Calculated properties

| crystal | symmetry | method | remark | formation energy [eV per atom] |
|---|---|---|---|---|
| AgTi3Te6 | R-3, no. 148 | N12 | doubtful: it includes the strain energy of another functional's geometry | -0.6 |